Simulation summary

compound; symmetry; system; method; remark; result; expt.
VTi7Si8; Pmmm, No. 47; -; vdW-DF2; doubtful: it includes the strain energy of another functional's geometry; enthalpy of formation -0.2 eV/atom; -
AlAuNb (11-20); P-6m2, No. 187; 10.9 Å film; HSE06 hybrid DFT; doubtful: it includes the strain energy of another functional's geometry; surface energy 1.8 J/m2; -
PtSi2; Pnnm, No. 58; Si-site Ga, 1 in 16; r2SCAN meta-GGA; -; density of states within about 0.4 eV of the Fermi energy 0.323 states/eV per atom; -
Hf3ZrSe3Te5; P3m1; neutral Se vacancy (site 1 of 3), 48-atom cell, from the pure elements; PET-OMAD-S (machine-learned potential); doubtful: it includes the strain energy of another functional's geometry; formation energy E_f 3.9 eV; -
strontium monotelluride (10-10); P6_3/mmc, No. 194; 4.0 Å film; HSE06 hybrid DFT; -; ionization potential 5.0 eV; -
RuW2HfO8; Cmm2, No. 35; O-site Cl (site 1 of 4), 1 in 16; DFT (PBEsol); -; energy of substitution 2.9 eV; -
Pd4Pt6Si5; C2, No. 5; -; DFT (PBEsol); -; density of states within about 0.4 eV of the Fermi energy 0.330 states/eV per atom; -
Ag2B2MnO6; R-3, No. 148; B-site Ge, 1 in 8; DFT (PBEsol); -; "calculated maximum gap around the Fermi energy 0.607 eV; calculated energy gap between occupied and unoccupied states 0.607 eV"; -
In2GaPAs2; Pm; Ge substituting for As (site 4 of 4), 1 in 8; HSE06 hybrid DFT; -; energy of substitution 1.6 eV; -
MnFeSi4; P4/mmm; Pb substituting for Si (next to 4 Mn and 1 Si), 1 in 36; r2SCAN meta-GGA; -; "a-axis length 2.732 Å; cell length c 10.29 Å; average distance from the dopant site to its 5 nearest neighbors 2.589 Å; volume change per atom 2.141 %"; -
Ni6YGe6 (10-11); P6/mmm, No. 191; 7.7 Å film; r2SCAN meta-GGA; -; surface energy 1.2 J/m2; -
ZnCs2Cl4F; P4/mmm, No. 123; -; TM; -; density of states within about 0.4 eV of the Fermi energy 1.580 states/eV per atom; -
SnK2Cs2GeF12; C2, No. 5; -; DFT (PBEsol); -; cell volume per atom 22 Å³/atom; -
Sn2HfGeO8 (010); Cmmm, No. 65; 10.0 Å film; optB86b-vdW; -; ionization potential 7.3 eV; -
Zr6CN4O; C2, No. 5; -; HSE06 hybrid DFT; -; enthalpy of formation -1.9 eV/atom; -
chalcopyrite AgGaS2; I-42d; Cd substituting for Ga, 1 in 8; HSE06 hybrid DFT; doubtful: the moment doesn't fit the electron count, so bands are partly filled on this k-mesh; "calculated maximum gap around the Fermi energy 2.156 eV; calculated energy gap between occupied and unoccupied states 0.000 eV; total magnetic moment per cell 0.688 Bohr magnetons; maximum local spin moment 0.071 Bohr magnetons"; undoped AgGaS2 (chalcopyrite, I-42d): band gap 2.7 eV (298 K)